zircon-type ZrSiO4, Al dopant on a Si site complexed with a P dopant on a Si site (AlSi–PSi), most stable configuration of each charge state | HSE (remark: the pair may not be bound; not checked against measurements) | ε(0/-2) − E_VBM at ΔV/V = -1.5% (hydrostatic) 5.955 eV | ε(0/-2) − E_VBM at ΔV/V = +1.5% (hydrostatic) 5.781 eV | thermodynamic transition level ε(0/-2) relative to the valence band maximum under -2% biaxial strain in the (001) plane 5.912 eV | thermodynamic transition level ε(0/-2) relative to the valence band maximum under +2% biaxial strain in the (001) plane 5.815 eV | ε(0/-2) − E_VBM for the lowest-energy orientation under [100] uniaxial stress at -1% strain 5.876 eV | ε(0/-2) − E_VBM for the lowest-energy orientation under [100] uniaxial stress at +1% strain 5.851 eV